Calculated properties

Mg5BeNiO8 [Immm]
functional: GW (G0W0 from HSE06)
calculated E_g: 4.7 eV

HgScAlSe2Te2 [C2], on the lattice of HgAlGaSe2Te2
functional: HSE06
calculated E_g: 1.7 eV

AgCoRhF6 [P312]
functional: PBEsol
calculated E_g: 0.5 eV

rhombohedral PtPd₂Te₃Se₃ [R3]
functional: TM
calculated E_g: 0.0 eV